At the r2SCAN level, HfAuIn (I4/mmm) shows a bare plasma frequency ω$_{pl}$ of 4.59 eV, an RMS Fermi velocity of 8.60 ×10⁵ m/s, a bulk resistivity × electron mean free path of 20.7 ×10⁻¹⁶ Ω m², a min. plasma freq. of 2.90 eV, a plasma frequency along the direction where it is highest of 5.24 eV and a ρ × λ (best axis) of 16.0 ×10⁻¹⁶ Ω m².

At the r²SCAN+rVV10 level, ScPSe$_3$S (P-1) shows a calculated lowest direct bandgap of 1.51 eV.